compound	symmetry	system	method	remark	result
amorphous SiO$_2$ terminated with 2.1 OSiMe3 and 2.1 OH per nm²	-	C atom (in C3H6O2; bonded to 3 H and C) of reacted EtCOOH (turned into C4H9O2 (with CH3 from the slab, on Si)), coverage = 0.69/nm2	r2SCAN ΔSCF on r2SCAN+rVV10 geometries	not checked against measurements; one small patch, and a learned potential made the glass; the surface is metastable, as it has a lower form; other products may be lower	C 1s chemical shift relative to C bonded to 3 H and C in gas-phase EtCOOH -1.22 eV; initial-state part of the C 1s shift (relative to C bonded to 3 H and C in gaseous EtCOOH) -0.40 eV; final-state (screening) part of the C 1s shift (relative to C bonded to 3 H and C in gaseous EtCOOH) -0.82 eV
CuAl2	I4/mcm	randomly placed Mg atoms on Al sites, 2.9 per 100 lattice sites, or 4% of the Al sites	PBEsol	-	atomic RMSD from ideal lattice sites 0.05 Å; largest principal lattice strain in any cell vs. the perfect crystal at the same volume (±2 points) 0.8 %
gallium nitride	-	Ru interstitial (Ru$_{i}$), charge +1, spin 1/2, about Cs symmetry, nucleus: Ga with 4 N at 1.84 to 2.14 Å and 1 Ru at 2.28 Å, 2.28 Å from the atom with the most spin, mean of 2 alike	HSE06	this charge is never the stable one	⁶⁹Ga quadrupole coupling constant -68.8 MHz; η$_{EFG}$ 0.36; net spin within the atom's Voronoi cell 0.001 electrons; PAW-sphere s spin population of the atom -0.001 electrons; atomic p spin population ρ$_p$ (PAW sphere) -0.002 electrons; d-orbital spin population in the atom's PAW sphere 0.001 electrons
amorphous oxide with a metal composition of In:Ga:Zn = 1:1:2	-	O atom (neighbours Ga at 1.81 Å (which has 4 O), Ga at 1.99 Å (4 O), In at 2.13 Å (4 O); 2.36 Å from the defect) at an O vacancy with one H 2.2 Å away (charge -1; as H on metal; the missing O was bonded to 2 Ga and 1 Zn; the metals nearest to the vacant site are Ga at 1.6 Å, Zn at 1.7 Å, Ga at 2.7 Å, Zn at 3.1 Å and Zn at 3.2 Å)	r2SCAN ΔSCF	not checked against measurements; a learned potential made the glass; metals trap two of the electrons, and in HSE06 such forms are almost never as stable as charge +1; includes a lasting rearrangement of the glass; without the cell's charged background, about 0.2 eV higher per unit of positive charge	O 1s XPS binding energy shift vs. the mean over O atoms in the defect-free film -0.04 eV